DFT results

At the rev-vdW-DF2 level, Si/Ti-terminated Ti5Si3(0001) with one Si atom 5.1 Å below the surface replaced by As shows a height of As above the clean surface's top atoms of -5.14 Å, a displacement of As from the lattice site of 0.04 Å, a distance from As to the nearest Ti of 2.57 Å, a distance from As to the nearest Si of 3.06 Å, a Bader charge of As of -1.56 e and a largest displacement of a host atom of 0.05 Å.